Simulation summary

Within SevenNet-0 (machine-learned potential), Cu2Al2Se3S (space group C2) is found to have a bulk modulus K of 66 GPa.

InAl2SbAs2 (space group Cm) was studied in r²SCAN, where its direction-averaged hole mass mh (harmonic mean) equals 0.188 m₀.

Within MACE-MPA-0 (machine-learned potential), Nb3B4 (space group Immm) (-2.4% biaxial strain in the (100) plane) is found to have a lowest Γ-point phonon frequency excluding acoustic modes (imaginary reported as negative) of 196.2 cm⁻¹.

BiAsSe3 (space group R3m) (at 3 GPa) was studied in r2SCAN+D3(BJ), where its unit-cell parameter a equals 3.899 Å, its c equals 27.55 Å, its theoretical density equals 7.152 g/cm3, its mean nearest-neighbor separation equals 2.734 Å, its minimum distance from Se to its nearest neighbors equals 2.629 Å and its longest Se–X distance (X = first-shell neighbor) equals 3.006 Å.

Within r²SCAN, K2YBiS4 (space group #10) is found to have an average distance from S to its 6 nearest neighbors of 3.001 Å.

MgPt2Al (space group #123) was studied in BEEF-vdW, where its DOS near EF (about ±0.2 eV) equals 0.364 states/eV per atom.

B20 RuGe (-1% axial strain in the [110] direction) was studied in r²SCAN (remark: without LO-TO splitting), where its maximum zone-center phonon frequency (no LO-TO splitting) equals 302 cm⁻¹.

ZrTi4VN6 (space group R3) was studied in r²SCAN, where its V/N equals 9.8 Å³ per atom.

Within MACE-MPA-0+D3(BJ) (machine-learned potential), CdLiVO4 (space group #63) (under 5 GPa pressure) is found to have a V/N of 12.1 Å³ per atom.

Within BLYP, SrMgPdGe2 (space group I-4m2) is found to have an E_f of -0.60 eV atom⁻¹.

Pb5S3Se2 (space group #166) was studied in HSE (remark: doubtful), where its electron effective mass m* equals 0.16 m₀.

MgCa2F6 (space group #162) (-1.5% axial strain in the [0001] direction) was studied in GGA-PBEsol, where its strain energy equals 0.475 meV atom⁻¹ and its uniaxial stress (tension positive) equals -0.752 GPa.

Hg3ZnSe4 (space group #160) (+2% (11-20) biaxial strain, out-of-plane dimension fixed) was studied in HSE, where its strain energy equals 8.146 meV atom⁻¹ and its avg. in-plane stress (+ = tension) equals 2.233 GPa.

Within PET-OMAD-S (machine-learned potential), SbB3O6 (space group #5) is found to have a bulk modulus K of 58 GPa.

Within r2SCAN+SOC, La2YSc (space group #47) is found to have a V/N of 32.9 Å³ per atom.

ZrRu2Sn (space group #225) was studied in PET-OMat-S (machine-learned potential), where its V/N equals 16.9 Å³ per atom.

Fe4Al3Si (space group #123) was studied in DFT-LDA (remark: doubtful: it includes the strain energy of another functional's geometry), where its E_f equals -0.55 eV atom⁻¹.

Within HSE06+D3, Sc2Cl2IBr3 (space group P1) is found to have a V/N of 32.6 Å³ per atom.

Zr2Sn (space group #140) was studied in MACE-MPA-0 (machine-learned potential) (remark: without LO-TO splitting), where its maximum zone-center phonon frequency (no LO-TO splitting) equals 172 cm⁻¹.

RhAgCu4 (space group #216) was studied in HSE, where its E_f equals 0.10 eV atom⁻¹.

Y3Rh2In (space group #123) was studied in GGA-PBEsol, where its DOS near EF (about ±0.2 eV) equals 0.514 states/eV per atom, its free-carrier plasma energy averaged over all directions equals 3.968 eV, its in-plane Drude plasma frequency equals 4.259 eV, its unscreened plasma frequency along c equals 3.309 eV, its directionally averaged resistivity–mean free path product equals 17.33 10⁻¹⁶ Ω m² and its resistivity–mean free path product in the basal plane equals 15.04 10⁻¹⁶ Ω m².

Within GW (G0W0 from r2SCAN), IrSF (space group P3m1) (at 2 GPa) is found to have a theoretical band gap Eg of 2.33 eV.

PbZn4S2Se3 (space group R3m) was studied in MACE-MPA-0 (machine-learned potential), where its stiffness matrix element C11 equals 74.96 GPa, its stiffness matrix element C12 equals 41.92 GPa, its stiffness matrix element C13 equals 29.43 GPa, its stiffness matrix element C33 equals 91.86 GPa and its stiffness matrix element C44 equals -15.05 GPa.

Hg2Cd3SSe4 (space group Imm2) was studied in PET-OMat-S (machine-learned potential), where its bulk modulus K equals 45 GPa.

Within GGA-PBEsol, TaNi3 (space group #223) is found to have a DOS near EF (about ±0.2 eV) of 0.906 states/eV per atom.

Within PBEsol+DMFT, FeCu3Si6N6 (space group #162) is found to have a maximum PM-phase persistent d-shell moment of 0.036 μB, an instantaneous d-shell moment (maximum over sites) of 1.395 μB and a quasiparticle mass enhancement of 1.002.

Within GGA-PBEsol, Nb3Ru (space group #225) (under 5 GPa pressure) (remark: without LO-TO splitting) is found to have a maximum zone-center phonon frequency (no LO-TO splitting) of 241 cm⁻¹.

Within r²SCAN, NbInO2 (space group #166) is found to have a DOS near EF (about ±0.2 eV) of 0.492 states/eV per atom and an average band velocity magnitude at EF of 4.752 10⁵ m/s.

WCo2Ni (space group #123) was studied in r²SCAN (remark: without LO-TO splitting), where its maximum zone-center phonon frequency (no LO-TO splitting) equals 258 cm⁻¹.

NaCl-type MgSe (-3% (001) biaxial strain, out-of-plane dimension fixed) was studied in GW (G0W0 from LDA), where its theoretical Eg^dir equals 3.932 eV. Experimentally, unstrained MgSe (zinc blende, F-43m) has a band gap of 4.05 eV (300 K).

Within B1WC, KNaTa2O6 (space group Fm-3m) (-3% biaxial strain in the (001) plane) is found to have a theoretical band gap Eg of 3.57 eV.

rock-salt BaTe (space group #225) was studied in GGA-PBEsol, where its theoretical band gap Eg equals 1.45 eV.